transition state of the gas-phase protolysis Rh(C2H4)2Cp + PH3 → Rh(C2H4)2(PH2) + CpH, singlet PES; ωB97X-D3(BJ); Rh···C separation in the bond undergoing cleavage: 2.33 Å; Mayer bond order (MBO) of the Rh–C bond being broken: 0.57; H···P separation in the bond undergoing cleavage: 1.78 Å; Mayer bond order (MBO) of the H–P bond being broken: 0.41; incipient Rh–P bond distance: 2.29 Å; MBO of the forming Rh–P bond: 0.85
the gas-phase silylation Rh(EtCp)(cod) + SiH4 → Rh(SiH3)(cod) + EtCpH, EtCpH: 1-ethylcyclopentadiene, cod: 1,5-cyclooctadiene; ωB97X-D3(BJ); R_Rh–C (reacting bond in reactant 1): 2.21 Å; Rh–C Mayer bond order in the first reactant (reacting bond): 1.80; Rh partial charge in the first reactant (Hirshfeld scheme): 0.35 e; r(H-Si) for the reacting bond of reactant 2: 1.48 Å; Mayer's bond order for the reacting hydrogen-silicon bond in the second-listed reactant: 0.96